Calculated properties

HISS predicts that oxygen vacancy near the a-Al$_{2}$O$_{3}$/a-SiO$_{2}$ interface (interface 1, depth 4.4 Å into a-Al$_{2}$O$_{3}$, 3 aluminum neighbors) (remark: one site in one model; a metastable level in HSE06; includes a wider rearrangement of the stack; the same calculation in HSE06 missed its lab check) has a +1/0 trap level above the valence band edge of amorphous Al$_{2}$O$_{3}$ of 4.22 eV.